Calculated properties

* MoSi2 thermal ALD using MoOCl4 as the first precursor and SiH2I2 as the second, on the Mo/Si-terminated tetragonal MoSi2(110) substrate, doses: 10 Pa for 2 s then 100 Pa for 10 s, with 5 s purges: a mean-field microkinetic model on RPBE//rev-vdW-DF2 (worse than guessing on published processes) (remark: this model missed its lab check; some by-products' volatility is assumed; no growth of MoSi2; that may be false, as this functional puts deposition too far uphill) net number of Mo atoms deposited per unit area per cycle at 100 °C 0.00 atoms/nm², net number of Si atoms deposited per unit area per cycle at 100 °C 0.00 atoms/nm²